Computed values

| compound | case | functional | remark | ⁷¹Ga quadrupole coupling C_Q (eQV_zz/h) [MHz] |
|---|---|---|---|---|
| amorphous InGaZnO4 of low density (4.75 g/cm³) | Ga atom (bonded to 4 O; 3.26 Å from the defect) at interstitial H (charge -1; as a hydroxyl; nearest metals In at 2.5 Å, Zn at 2.5 Å, In at 2.8 Å, Ga at 2.9 Å and In at 3.0 Å) | HSE06 on r²SCAN geometries | such values missed their lab check; a learned potential made the glass; metals trap two of the electrons, and in HSE06 such forms are almost never as stable as charge +1 | 11.4 |